{"compound": "monoclinic Zn2Mn3O8", "space_group": "C2/m", "method": "GGA-PBE", "volumetric mass density [g cm⁻³]": 5.15, "E_hull (compound itself excluded from the hull) [meV atom⁻¹]": -17, "atomisation energy per atom [eV/atom]": 4.61, "lab value": "Zn2Mn3O8 (ordered spinel): density 5.06 g/cm³ (X-ray density)"}
{"compound": "orthorhombic BiCl3", "space_group": "Cmc2_1", "method": "r2SCAN+D4", "volumetric mass density [g cm⁻³]": 4.93, "lab value": "BiCl3 (Pna21): density 4.75 g/cm³ (printed as specific gravity)"}
{"compound": "monoclinic TlAgF6", "space_group": "C2", "method": "r²SCAN", "volumetric mass density [g cm⁻³]": 5.95, "atomisation energy per atom [eV/atom]": 2.79}
{"compound": "SrClF", "space_group": "I41md", "method": "r²SCAN", "volumetric mass density [g cm⁻³]": 3.78, "E_hull (compound itself excluded from the hull) [meV atom⁻¹]": 113, "atomisation energy per atom [eV/atom]": 4.82}
{"compound": "orthorhombic LuWB4", "space_group": "Cmmm", "method": "GGA-PBE", "volumetric mass density [g cm⁻³]": 10.76, "E_hull (compound itself excluded from the hull) [meV atom⁻¹]": 8, "atomisation energy per atom [eV/atom]": 6.84, "electronic density of states at the Fermi level N(EF) [per eV per atom]": 0.06}
{"compound": "BaSrI4", "space_group": "P4/mmm", "method": "r2SCAN+rVV10", "volumetric mass density [g cm⁻³]": 4.56, "atomisation energy per atom [eV/atom]": 3.64}
{"compound": "monoclinic La2YScO6", "space_group": "P2_1/c", "method": "GGA-PBE", "volumetric mass density [g cm⁻³]": 5.81, "E_hull (compound itself excluded from the hull) [meV atom⁻¹]": 30, "atomisation energy per atom [eV/atom]": 7.03}
{"compound": "Ba2CuHgO4", "space_group": "P4/mmm", "method": "r²SCAN", "volumetric mass density [g cm⁻³]": 6.88, "atomisation energy per atom [eV/atom]": 4.30}
{"compound": "PdS2", "space_group": "C2/m", "method": "r2SCAN+rVV10", "volumetric mass density [g cm⁻³]": 5.12, "atomisation energy per atom [eV/atom]": 3.83, "electronic density of states at the Fermi level N(EF) [per eV per atom]": 0.01, "lab value": "PdS2 (Pbca): density 4.75 g/cm³"}
{"compound": "monoclinic Na2LaFeO6", "space_group": "P2_1/m", "method": "r2SCAN+U", "volumetric mass density [g cm⁻³]": 4.35, "E_hull (compound itself excluded from the hull) [meV atom⁻¹]": 181}
{"compound": "cubic Cs2ZnPdCl6", "space_group": "Fm-3m", "method": "r²SCAN", "volumetric mass density [g cm⁻³]": 4.20, "E_hull (compound itself excluded from the hull) [meV atom⁻¹]": 77, "atomisation energy per atom [eV/atom]": 2.99}
{"compound": "tetragonal BiMgO2Cl", "space_group": "P4mm", "method": "r2SCAN+rVV10", "volumetric mass density [g cm⁻³]": 5.62, "E_hull (compound itself excluded from the hull) [meV atom⁻¹]": 57, "atomisation energy per atom [eV/atom]": 4.33}